Simulation summary

DFT (r2SCAN) gives HfAg2O3 (space group R3) a formation enthalpy of -1.9 eV atom⁻¹.
DFT (r2SCAN) predicts that Sc2Re (space group I4/mcm) has an atomic volume of 21 Å^3/atom.
r²SCAN+U gives VOF (space group Pmn21) a calculated density of 4.33 g/cm³ and an E_hull (compound itself excluded from the hull) of -30 meV/atom. In experiments on VOF (rutile, P42/mnm), the density is 4.41 g/cm³ (X-ray density, X-ray cell).
DFT (r2SCAN) gives GaYO2 (space group P31m) a formation enthalpy of -2.8 eV atom⁻¹.
DFT (r2SCAN) predicts that WHfBaO6 (space group P212121) has a total magnetic moment per atom of 0.0 μB/atom.
r²SCAN+rVV10 gives Pd2O(SO4) (space group P2/m) an atomic volume of 12 Å^3/atom.
DFT (r2SCAN) gives ZnGeSiO5 (space group P21) an atomic volume of 14 Å^3/atom.
DFT (r2SCAN) predicts that Sr2Nb2O5 (space group I4/mmm) has a calculated density of 5.72 g/cm³ and a DOS at the Fermi level of 0.279 per eV per atom.